Computed values

At the GFN1-xTB (tight binding) level, silicon carbide [Imm2] (+3% equibiaxial strain in (001)) shows an energy difference ΔE with respect to the unstrained lattice of 28.38 meV per atom and a mean in-plane stress (negative in compression) of 12.13 GPa.

According to PBEsol, α-B [R-3m] (+1.5% uniaxial strain along [11-20]) has an energy difference ΔE with respect to the unstrained lattice of 2.006 meV per atom and a uniaxial tensile stress (negative in compression) of 5.940 GPa.

According to r²SCAN+D3(BJ), Sn₃TiS₃Se₅ [P3m1] (uniaxial [11̄00] strain of +0.8%) (remark: doubtful) has an energy difference ΔE with respect to the unstrained lattice of 0.548 meV per atom and a uniaxial tensile stress (negative in compression) of 0.890 GPa.

At the r2SCAN level, Cd₃MgSeTe₃ [Pmm2] (uniaxial [010] strain of +2%) shows an energy difference ΔE with respect to the unstrained lattice of 1.663 meV per atom and a uniaxial tensile stress (negative in compression) of 0.804 GPa.

At the GAM level, Zn₃Hg₄Se₂Te₅ [R3m] (+2.4% equibiaxial strain in (112̄0)) shows an energy difference ΔE with respect to the unstrained lattice of 5.799 meV per atom and a mean in-plane stress (negative in compression) of 1.192 GPa.

At the PET-OMAD-S (machine-learned potential) level, TlCs₄I₄Cl [I4] (uniaxial [100] strain of -0.8%) shows an energy difference ΔE with respect to the unstrained lattice of 0.131 meV per atom and a uniaxial tensile stress (negative in compression) of -0.111 GPa.

At the rVV10 level, SnHf₂Se₆ [P3̄m1] (+0.5% equibiaxial strain in (0001)) shows an energy difference ΔE with respect to the unstrained lattice of 0.505 meV per atom and a mean in-plane stress (negative in compression) of 0.610 GPa.

At the MACE-MPA-0 (machine-learned potential) level, InAlWO6 [P-31c] (+1% biaxial strain in the (0001) plane) shows an energy difference ΔE with respect to the unstrained lattice of 2.429 meV per atom and a mean in-plane stress (negative in compression) of 3.365 GPa.

According to PBEsol, HfBa₂S₂Se₂ [I4/mmm] ((001)-plane biaxial strain: +2.4%, cell clamped out of plane) has an energy difference ΔE with respect to the unstrained lattice of 14.62 meV per atom and a mean in-plane stress (negative in compression) of 3.346 GPa.

According to PBEsol, SnSi₅ [I4̄m2] (uniaxial [001] strain of +3%) has an energy difference ΔE with respect to the unstrained lattice of 6.350 meV per atom and a uniaxial tensile stress (negative in compression) of 3.183 GPa.

According to PET-MAD-S 1.6 (machine-learned potential), rock-salt magnesium selenide [Fm3̄m] (uniaxial [111] strain of -0.75%) has an energy difference ΔE with respect to the unstrained lattice of 0.446 meV per atom and a uniaxial tensile stress (negative in compression) of -0.909 GPa.

At the PBEsol level, Al₂Ag₂STeSe₂ [C2] (+1% equibiaxial strain in (001)) shows an energy difference ΔE with respect to the unstrained lattice of 1.101 meV per atom and a mean in-plane stress (negative in compression) of 0.727 GPa.

According to mBEEF, HgAg₂GeS₄ [I4̄2m] (-2% equibiaxial strain in (001)) has an energy difference ΔE with respect to the unstrained lattice of 3.984 meV per atom and a mean in-plane stress (negative in compression) of -1.320 GPa.

At the rev-vdW-DF2 level, TiGeO4 [I-4m2] (+1.2% biaxial strain in the (001) plane) shows an energy difference ΔE with respect to the unstrained lattice of 2.612 meV per atom and a mean in-plane stress (negative in compression) of 3.022 GPa.

At the r2SCAN level, Sc2InAlN4 [R-3m] (+2% uniaxial strain along [0001], other dimensions held) shows an energy difference ΔE with respect to the unstrained lattice of 5.697 meV per atom and a uniaxial tensile stress (negative in compression) of 8.705 GPa.

At the PBEsol level, Sr4Te3 [R-3m] (-2% uniaxial strain along [11-20]) shows an energy difference ΔE with respect to the unstrained lattice of 1.811 meV per atom and a uniaxial tensile stress (negative in compression) of -0.740 GPa.

At the PBEsol level, Pb5S2Se2Te [R3m] (+1% uniaxial strain along [0001]) shows an energy difference ΔE with respect to the unstrained lattice of 0.418 meV per atom and a uniaxial tensile stress (negative in compression) of 0.479 GPa.

According to optB88-vdW, RhCdTlCl₆ [P312] (-0.5% equibiaxial strain in (101̄0)) has an energy difference ΔE with respect to the unstrained lattice of 0.200 meV per atom and a mean in-plane stress (negative in compression) of -0.138 GPa.

At the PBEsol level, VAg₃Te₄ [P4̄3m] (+1% equibiaxial strain in (110)) shows an energy difference ΔE with respect to the unstrained lattice of 0.622 meV per atom and a mean in-plane stress (negative in compression) of 0.322 GPa.

At the r2SCAN level, Al₃P₂As [P3m1] (+2.25% equibiaxial strain in (0001)) shows an energy difference ΔE with respect to the unstrained lattice of 12.46 meV per atom and a mean in-plane stress (negative in compression) of 4.050 GPa.

According to HSE12, CdSnAsSb [R3m] (+4.5% uniaxial strain along [0001], other dimensions held) has an energy difference ΔE with respect to the unstrained lattice of 12.86 meV per atom and a uniaxial tensile stress (negative in compression) of 2.580 GPa.

At the r2SCAN level, rhombohedral perovskite lanthanum aluminate ((101̄0)-plane biaxial strain: +2.4%, cell clamped out of plane) shows an energy difference ΔE with respect to the unstrained lattice of 16.41 meV per atom and a mean in-plane stress (negative in compression) of 10.25 GPa.

At the PET-OMat-S (machine-learned potential) level, Ni₄ZrTi₂Sb₄ [I4̄2m] (+1.5% [100]/[001] shear strain) shows an energy difference ΔE with respect to the unstrained lattice of 0.694 meV per atom and a shear stress of 0.776 GPa.

At the PBEsol level, ordered Sc₀.₇₅In₀.₂₅N [Pm3̄m] (uniaxial [111] strain of -1%) shows an energy difference ΔE with respect to the unstrained lattice of 1.329 meV per atom and a uniaxial tensile stress (negative in compression) of -3.605 GPa.